Computed values

compound	symmetry	case	theory	formation energy [eV per atom]
EuBPO5	P3121	-	r²SCAN	-2.85
cubic TlMgScF6	F-43m, #216	-	r²SCAN0	-3.68
hexagonal Cr3Mn4C3	P6_3mc, #186	non-spin-polarized	GGA-PBE	-0.07
monoclinic MnCoP8	C2, #5	-	r²SCAN+rVV10	-0.34
rhombohedral CsK(ClO4)2	R-3m, #166	-	HSE06	-0.64
orthorhombic MnFe3O5	Cmcm, #63	-	r²SCAN+U+rVV10	-1.70
trigonal NaCuNiF6	P-31c, #163	-	r²SCAN+U	-2.19
monoclinic RbCuFeF7	P2_1, #4	-	r²SCAN+U	-2.38